r²SCAN predicts that La3IrIn in P21/m has an elastic stiffness constant C$_{44}$ of 13.1 GPa, an elastic stiffness constant C$_{55}$ of 9.3 GPa, an elastic stiffness constant C$_{66}$ of 20.8 GPa, an elastic stiffness constant C$_{15}$ of 1.6 GPa, an elastic stiffness constant C$_{25}$ of -0.9 GPa and an elastic stiffness constant C$_{35}$ of -9.7 GPa.

r²SCAN gives ScMgAg$_4$ in Cmmm, No. 65 an elastic stiffness constant C$_{44}$ of 41.8 GPa, an elastic stiffness constant C$_{55}$ of 5.4 GPa and an elastic stiffness constant C$_{66}$ of 40.2 GPa.

r²SCAN gives CaCuO2 in Cmmm an elastic stiffness constant C$_{44}$ of 4.3 GPa, an elastic stiffness constant C$_{55}$ of 39.2 GPa and an elastic stiffness constant C$_{66}$ of 43.5 GPa.

r²SCAN predicts that Sr12Zn5In in Immm has an elastic stiffness constant C$_{11}$ of 32.7 GPa, an elastic stiffness constant C$_{12}$ of 10.9 GPa, an elastic stiffness constant C$_{13}$ of 14.3 GPa, an elastic stiffness constant C$_{22}$ of 34.1 GPa, an elastic stiffness constant C$_{23}$ of 10.9 GPa and an elastic stiffness constant C$_{33}$ of 37.9 GPa.

r²SCAN gives La2FeIr4Ge3 in P-4m2 an elastic stiffness constant C$_{11}$ of 221 GPa, an elastic stiffness constant C$_{12}$ of 137 GPa, an elastic stiffness constant C$_{13}$ of 126 GPa, an elastic stiffness constant C$_{33}$ of 229 GPa, an elastic stiffness constant C$_{44}$ of 63.9 GPa and an elastic stiffness constant C$_{66}$ of 63.6 GPa.

r2SCAN+rVV10 predicts that C$_5$H$_{11}$O$_6$P in P$\bar{1}$, No. 2 has an elastic stiffness constant C$_{24}$ of -1.9 GPa, an elastic stiffness constant C$_{25}$ of -3.7 GPa, an elastic stiffness constant C$_{26}$ of -0.2 GPa, an elastic stiffness constant C$_{34}$ of 1.1 GPa, an elastic stiffness constant C$_{35}$ of -0.2 GPa and an elastic stiffness constant C$_{36}$ of 2.3 GPa.

r2SCAN+U gives BaLa$_3$Ti$_4$O$_{12}$ in P1, No. 1 an elastic stiffness constant C$_{45}$ of 0.7 GPa, an elastic stiffness constant C$_{46}$ of 1.3 GPa and an elastic stiffness constant C$_{56}$ of 3.9 GPa.

r²SCAN predicts that La3Mg3Pt2Au in P-62m has an elastic stiffness constant C$_{11}$ of 97.7 GPa, an elastic stiffness constant C$_{12}$ of 50.3 GPa, an elastic stiffness constant C$_{13}$ of 61.7 GPa, an elastic stiffness constant C$_{33}$ of 110 GPa and an elastic stiffness constant C$_{44}$ of 32.1 GPa.

r²SCAN gives Ba2LuTaO6 in Fm-3m an elastic stiffness constant C$_{11}$ of 315 GPa, an elastic stiffness constant C$_{12}$ of 78.2 GPa and an elastic stiffness constant C$_{44}$ of 84.6 GPa.

r²SCAN predicts that MgNb4Rh5 in P4/mmm has an elastic stiffness constant C$_{11}$ of 308 GPa, an elastic stiffness constant C$_{12}$ of 132 GPa, an elastic stiffness constant C$_{13}$ of 158 GPa, an elastic stiffness constant C$_{33}$ of 288 GPa, an elastic stiffness constant C$_{44}$ of 96.3 GPa and an elastic stiffness constant C$_{66}$ of 42.6 GPa.

r²SCAN gives Sc$_4$GeTe$_2$Se in P2/m, No. 10 an elastic stiffness constant C$_{46}$ of 16.5 GPa.

r²SCAN gives MnPt$_5$ in C2/m, No. 12 an elastic stiffness constant C$_{46}$ of -20.6 GPa.